* reduced-density amorphous InGaZnO4 (ρ = 4.75 g cm⁻³), In atom (bonded to 4 O and 1 H; to 5 O without the defect; 2.14 Å from the defect) at an O vacancy holding one H (charge +1; as H on metal; the missing O was bonded to 3 In; nearest metals In at 1.9 Å, In at 2.1 Å, In at 2.1 Å, Zn at 3.2 Å and Zn at 3.4 Å): HSE06 on r²SCAN geometries (remark: such values missed their lab check, which had only other elements; a learned potential made the glass) quadrupole coupling C_Q of ¹¹⁵In 337 MHz